Simulation summary

We ran r²SCAN+rVV10 on a neutral Se vacancy in WMoSe2Te2 (space group P-6m2) (24-atom cell) and found that its calculated widest band gap in the vicinity of the Fermi level is 0.287 eV and its calculated E_LUMO − E_HOMO is 0.287 eV.

Experimentally, undoped GeS2 (amorphous) has an optical gap of 3.2 eV (298 K, approximate). We ran r2SCAN on a neutral S-site vacancy (V(S)) in GeS2 (space group I-42d) (24-atom supercell) and found that its calculated widest band gap in the vicinity of the Fermi level is 1.915 eV and its calculated E_LUMO − E_HOMO is 1.915 eV.